When ZrFeCo4 [F-43m] (-2.4% biaxial strain in the (001) plane) is calculated with CHGNet 0.3.0 (machine-learned potential), the atomic volume is 12.5 A^3/atom.